Computed values

tetragonal Zn3H2Cl4 in P4_2/m by r²SCAN → formation energy -0.84 eV/atom
rhombohedral Fe2CrVO6 in R3 by r²SCAN → formation energy -2.11 eV/atom
orthorhombic Eu2NiCuAs2 in Imm2 by r²SCAN → formation energy -0.95 eV/atom
rhombohedral Ba3Er4O9 in R32 by r²SCAN → formation energy -3.53 eV/atom
BaLa2Ni2O6 in I4/mmm by r²SCAN+U → formation energy -2.65 eV/atom
rhombohedral TlSr2TaO6 in R-3 by r²SCANh → formation energy -2.67 eV/atom
orthorhombic Eu2SnS4 in Ama2 by GGA-PBE → formation energy -1.38 eV/atom
monoclinic Nb7O14I8 in C2/m, spin-restricted by r²SCAN+rVV10 → formation energy -2.13 eV/atom